First-principles data

## tetragonal CdNa2GeS4 (space group I-4, No. 82)
r²SCAN+rVV10 results
E_f: -0.93 eV per atom

## Tl2TiO3 (space group Cmcm)
DFT-r2SCAN results
E_f: -2.00 eV per atom

## rhombohedral SnPbI2 (space group R-3m, No. 166)
r²SCAN+rVV10 results
E_f: -0.17 eV per atom

## tetragonal Rh2BaB2 (space group I4/mmm, No. 139)
DFT-r2SCAN results
E_f: -0.58 eV per atom

## orthorhombic Ni2BaGe (space group Pnma, No. 62)
DFT-r2SCAN results
E_f: -0.23 eV per atom

## Ru2RhB4 (space group R-3m)
DFT-r2SCAN results
E_f: -0.32 eV per atom

## trigonal Hg3GeS2F6 (space group P-3m1, No. 164)
r²SCAN+D4 results
E_f: -1.68 eV per atom

## tetragonal Au2ScSi2 (space group I4/mmm, No. 139)
DFT-r2SCAN results
E_f: -0.40 eV per atom

## tetragonal FeCuTmBaO5 (space group P4mm, No. 99)
DFT-r2SCAN results
E_f: -2.46 eV per atom

## trigonal PtK3H6 (space group P-3m1, No. 164)
DFT-r2SCAN results
E_f: -0.38 eV per atom

## tetragonal PbZrAs2O8 (space group I-4, No. 82)
DFT-r2SCAN results
E_f: -1.90 eV per atom

## rhombohedral ZrBeO3 (space group R-3c, No. 167)
DFT-r2SCAN results
E_f: -3.29 eV per atom

## hexagonal CuScGe (space group P-62m, No. 189)
r²SCAN+rVV10 results
E_f: -0.72 eV per atom

## Tl2MgF4 (space group I4/mmm)
r²SCAN+rVV10 results
E_f: -2.76 eV per atom

## rhombohedral SrBaNH (space group R-3m, No. 166)
r²SCAN+rVV10 results
E_f: -0.75 eV per atom

## Hg2SnCl6 (space group C2/m)
DFT-r2SCAN results
E_f: -0.91 eV per atom

## CaLa4Ni2N3 (space group Amm2)
DFT-r2SCAN results
E_f: -0.96 eV per atom

## orthorhombic Zn3YC (space group Cmcm, No. 63)
DFT-r2SCAN results
E_f: -0.11 eV per atom

## hexagonal BiPdTh (space group P-62m, No. 189)
r²SCAN+rVV10 results
E_f: -0.71 eV per atom

## trigonal WLiK2Sb3O12 (space group P312, No. 149)
DFT-r2SCAN results
E_f: -1.89 eV per atom

## tetragonal NF6H (space group I-4m2, No. 119)
r²SCAN+D3 results
E_f: -0.68 eV per atom

## ThFe2P2 (space group I4/mmm)
DFT-r2SCAN results
E_f: -0.86 eV per atom

## Y3C3SBr (space group C2/m)
r²SCAN+rVV10 results
E_f: -1.27 eV per atom

## TaO(AsO4) (space group Pnma)
DFT-r2SCAN results
E_f: -2.22 eV per atom

## tetragonal ZrO2
DFT-r2SCAN results
E_f: -3.72 eV per atom
measured: ZrO2 (phase not stated): formation enthalpy -1098 kJ/mol (298.15 K)

## monoclinic CrPSe3 (space group C2/m, No. 12)
r²SCAN+rVV10 results
E_f: -0.40 eV per atom

## ScGaOBr2 (space group Cmcm)
r²SCAN+rVV10 results
E_f: -1.93 eV per atom

## trigonal AuPH2 (space group P3121, No. 152)
r²SCAN+rVV10 results
E_f: -0.06 eV per atom

## YTiNbO6 (space group P21/c)
DFT (LDA) results
E_f: -3.49 eV per atom

## NbSeBr (space group C2/m)
r²SCAN+D4 results
E_f: -1.08 eV per atom

## cubic PdMgCa3 (space group Pm-3m, No. 221)
DFT-r2SCAN results
E_f: -0.25 eV per atom

## elpasolite InNaK2F6
r²SCAN+rVV10 results
E_f: -3.03 eV per atom